Within r2SCAN with semicore states, an In atom (bonded to 5 O at 2.07 to 2.26 Å) in In2O3 with an amorphous structure (no defects, quench #5) (remark: such values missed their lab check, which had only other elements; a learned potential made the glass) is found to have a ¹¹⁵In quadrupolar coupling constant C_Q of 308 MHz.

Within LAK on r2SCAN geometries, an In atom (bonded to 7 O; to 6 O without the defect; 3.84 Å from the defect) at an O vacancy (charge +2; the missing O was bonded to 3 In and 1 Ga; nearest metals In at 2.0 Å, In at 2.1 Å, Ga at 2.3 Å, In at 2.5 Å and Ga at 3.3 Å) in a-In-Ga-O (cation ratio In:Ga = 1:1) (remark: such values missed their lab check, which had only other elements; a learned potential made the glass) is found to have a ¹¹⁵In quadrupolar coupling constant C_Q of -188 MHz.

Within HSE06 on r2SCAN geometries, an In atom (bonded to 5 O; 2.69 Å from the defect) at an O vacancy holding two H (charge +2; as one H on metal and a hydroxyl; the missing O was bonded to 3 In; nearest metals In at 1.9 Å, In at 2.2 Å, In at 2.7 Å, In at 3.1 Å and In at 3.3 Å) in a-In-Zn-O (cation ratio In:Zn = 5:1) (remark: such values missed their lab check, which had only other elements; a learned potential made the glass) is found to have a ¹¹⁵In quadrupolar coupling constant C_Q of 199 MHz.

An In atom (bonded to 6 O; 3.81 Å from the defect) at an O vacancy (charge +2; the missing O was bonded to 4 In; nearest metals In at 2.2 Å, In at 2.4 Å, In at 2.5 Å, In at 2.5 Å and In at 3.0 Å) in amorphous multicomponent oxide with In, Ga and Zn cations in a mole ratio of 3:2:1 was studied in r²SCAN (remark: such values missed their lab check, which had only other elements; a learned potential made the glass; the sign means little, as η is near 1), where its ¹¹⁵In quadrupolar coupling constant C_Q equals 128 MHz and its quadrupolar asymmetry equals 0.97.

An In atom (bonded to 5 O at 2.03 to 2.22 Å) in amorphous multicomponent oxide with In, Ga and Zn cations in a mole ratio of 10:1:1 (no defects, quench #5) was studied in LAK on r2SCAN geometries (remark: such values missed their lab check, which had only other elements; a learned potential made the glass), where its ¹¹⁵In quadrupolar coupling constant C_Q equals 197 MHz.

An In atom (bonded to 5 O; 3.01 Å from the defect) at interstitial H (charge -1; as a hydroxyl; nearest metals Ga at 2.6 Å, Ga at 2.6 Å, Ga at 2.8 Å, Ga at 2.8 Å and In at 3.0 Å) in a-In-Ga-O (cation ratio In:Ga = 1:5) was studied in LAK on r2SCAN geometries (remark: such values missed their lab check, which had only other elements; a learned potential made the glass; the structure isn't a minimum in HSE06; metals trap two of the electrons, and in HSE06 such forms are almost never as stable as charge +1; includes a lasting rearrangement of the glass; the sign means little, as η is near 1), where its ¹¹⁵In quadrupolar coupling constant C_Q equals -71 MHz.

Within HSE06 on r2SCAN geometries, an In atom (bonded to 6 O; 3.98 Å from the defect) at an O vacancy with one H 3.5 Å away (charge -1; as H on metal; the missing O was bonded to 2 In and 1 Ga; the metals nearest to the vacant site are In at 1.7 Å, In at 1.8 Å, In at 2.1 Å, In at 3.0 Å and In at 3.6 Å) in amorphous In-Ga-Zn oxide (In:Ga:Zn = 4:1:1) (remark: such values missed their lab check, which had only other elements; a learned potential made the glass; it may ionize in a larger cell; metals trap two of the electrons, and in HSE06 such forms are almost never as stable as charge +1) is found to have a ¹¹⁵In quadrupolar coupling constant C_Q of 177 MHz.

Within LAK on r2SCAN geometries, an In atom (neighbours O at 1.99, 2.03, 2.07 and 2.22 Å; nearest metal Ga at 3.00 Å; 2.51 Å from the defect) at an O vacancy (charge +2; the missing O was bonded to 3 In; nearest metals In at 2.2 Å, In at 2.3 Å, In at 2.5 Å, In at 3.4 Å and In at 3.4 Å) in amorphous In-Ga oxide (In:Ga = 2:1) (remark: such values missed their lab check, which had only other elements; a learned potential made the glass) is found to have a ¹¹⁵In quadrupolar coupling constant C_Q of 465 MHz and a quadrupolar asymmetry of 0.36.

Within LAK on r2SCAN geometries, an In atom (bonded to 4 O; to 5 O without the defect; 2.41 Å from the defect) at an O vacancy holding two H (charge 0; as two H on metals; the missing O was bonded to 2 In and 1 Zn; nearest metals Zn at 1.8 Å, In at 1.9 Å, In at 2.4 Å, In at 3.1 Å and Zn at 3.6 Å) in amorphous In-Zn oxide (In:Zn = 1:2) (remark: such values missed their lab check, which had only other elements; a learned potential made the glass) is found to have a ¹¹⁵In quadrupolar coupling constant C_Q of 187 MHz.

Within r²SCAN, an In atom (bonded to 5 O; 3.93 Å from the defect) at an O vacancy (charge 0; the missing O was bonded to 1 In and 2 Ga; nearest metals In at 1.4 Å, Ga at 1.8 Å, Ga at 2.3 Å, In at 3.5 Å and In at 3.5 Å) in amorphous In-Ga-Zn oxide (In:Ga:Zn = 3:1:1) (remark: such values missed their lab check, which had only other elements; a learned potential made the glass; it may ionize in a larger cell) is found to have a ¹¹⁵In quadrupolar coupling constant C_Q of 66 MHz and a quadrupolar asymmetry of 0.59.

An In atom (bonded to 3 O and 1 H; to 4 O without the defect; 1.82 Å from the defect) at an O vacancy holding one H (charge +1; as H on metal; the missing O was bonded to 2 In and 1 Ga; nearest metals Ga at 1.9 Å, In at 1.9 Å, In at 2.5 Å, Ga at 2.9 Å and Zn at 3.0 Å) in amorphous multicomponent oxide with In, Ga and Zn cations in a mole ratio of 2:3:1 was studied in r²SCAN (remark: such values missed their lab check, which had only other elements; a learned potential made the glass; the sign means little, as η is near 1), where its ¹¹⁵In quadrupolar coupling constant C_Q equals -298 MHz and its quadrupolar asymmetry equals 0.93.

An In atom (bonded to 5 O; 3.08 Å from the defect) at an O vacancy holding two H (charge 0; as two H on metals; the missing O was bonded to 2 In and 1 Ga; nearest metals Ga at 1.9 Å, Ga at 2.7 Å, In at 2.9 Å, Ga at 3.2 Å and In at 3.3 Å) in a-In-Ga-O (cation ratio In:Ga = 1:2) was studied in HSE06 on r2SCAN geometries (remark: such values missed their lab check, which had only other elements; a learned potential made the glass), where its ¹¹⁵In quadrupolar coupling constant C_Q equals 206 MHz.

An In atom (bonded to 5 O at 2.09 to 2.18 Å) in amorphous In-Zn oxide (In:Zn = 2:1) (defect-free, quenched sample 5) was studied in r2SCAN with semicore states (remark: such values missed their lab check, which had only other elements; a learned potential made the glass), where its ¹¹⁵In quadrupolar coupling constant C_Q equals 169 MHz.

Within r2SCAN with semicore states, an In atom (bonded to 6 O at 2.07 to 2.48 Å) in amorphous multicomponent oxide with In, Ga and Zn cations in a mole ratio of 2:1:3 (no defects, quench #5) (remark: such values missed their lab check, which had only other elements; a learned potential made the glass) is found to have a ¹¹⁵In quadrupolar coupling constant C_Q of 190 MHz.

An In atom (with a share of the trapped electrons; neighbours O at 2.11, 2.19 and 2.19 Å; nearest metal Zn at 2.60 Å; 2.87 Å from the defect) at interstitial H (charge -1; as a hydroxyl; nearest metals Ga at 2.5 Å, Zn at 2.7 Å, Ga at 2.8 Å, Zn at 2.9 Å and In at 2.9 Å) in amorphous multicomponent oxide with In, Ga and Zn cations in a mole ratio of 1:3:6 was studied in HSE06 on r2SCAN geometries (remark: such values missed their lab check, which had only other elements; a learned potential made the glass; metals trap two of the electrons, and in HSE06 such forms are almost never as stable as charge +1; includes a lasting rearrangement of the glass), where its ¹¹⁵In quadrupolar coupling constant C_Q equals -402 MHz and its quadrupolar asymmetry equals 0.28.

An In atom (bonded to 4 O and 1 H; to 5 O without the defect; 2.00 Å from the defect) at an O vacancy holding one H (charge -1; as H on metal; the missing O was bonded to 1 In, 1 Ga and 1 Zn; nearest metals Ga at 1.6 Å, Zn at 1.7 Å, In at 2.5 Å, Zn at 3.2 Å and Ga at 3.2 Å) in amorphous multicomponent oxide with In, Ga and Zn cations in a mole ratio of 1:2:1 was studied in HSE06 on r2SCAN geometries (remark: such values missed their lab check, which had only other elements; a learned potential made the glass; metals trap two of the electrons, and in HSE06 such forms are almost never as stable as charge +1; the sign means little, as η is near 1), where its ¹¹⁵In quadrupolar coupling constant C_Q equals -201 MHz.

An In atom (bonded to 5 O; to 6 O without the defect; 1.85 Å from the defect) at an O vacancy (charge 0; the missing O was bonded to 4 In; nearest metals In at 1.8 Å, In at 1.9 Å, In at 1.9 Å, In at 3.6 Å and In at 3.7 Å) in amorphous multicomponent oxide with In, Ga and Zn cations in a mole ratio of 5:1:3 was studied in r²SCAN (remark: such values missed their lab check, which had only other elements; a learned potential made the glass), where its ¹¹⁵In quadrupolar coupling constant C_Q equals -234 MHz and its quadrupolar asymmetry equals 0.59.

An In atom (neighbours O at 2.07, 2.11, 2.12 and 2.14 Å; H at 1.88 Å; nearest metal Ga at 3.04 Å; 1.88 Å from the defect) at an O vacancy holding one H (charge +1; as H on metal; the missing O was bonded to 4 In; nearest metals In at 2.0 Å, In at 2.2 Å, In at 2.4 Å, In at 2.6 Å and In at 3.3 Å) in a-In-Ga-O (cation ratio In:Ga = 3:1) was studied in r²SCAN (remark: such values missed their lab check, which had only other elements; a learned potential made the glass; the sign means little, as η is near 1), where its ¹¹⁵In quadrupolar coupling constant C_Q equals -238 MHz and its quadrupolar asymmetry equals 0.91.

An In atom (bonded to 6 O; 2.78 Å from the defect) at interstitial H (charge +1; as a hydroxyl; nearest metals Ga at 2.4 Å, In at 2.8 Å, Ga at 2.8 Å, Ga at 3.0 Å and In at 3.1 Å) in amorphous In-Ga-Zn oxide (In:Ga:Zn = 1:4:1) was studied in LAK on r2SCAN geometries (remark: such values missed their lab check, which had only other elements; a learned potential made the glass), where its ¹¹⁵In quadrupolar coupling constant C_Q equals 220 MHz.